NaZr2O2 (R-3m) by r2SCAN -> density 5.32 g/cm3, formation energy ΔE_cp relative to the most competing phases 138 meV/atom, cohesion energy 5.81 eV atom⁻¹, density of states at the Fermi level 0.51 per eV per atom
Ni3Al2Ge2 (R-3m, rhombohedral) by PBEsol -> incompressibility 141 GPa
Rh3Pd4As10P4 (P2_1/c, monoclinic), (100) face, slab: large by r2SCAN -> energy of adsorption of CO (r²SCAN meta-GGA) -0.72 eV
AlGeSe4 (I-42m, tetragonal), (001) face by r2SCAN+rVV10 -> surface energy per unit area 0.1 J m⁻²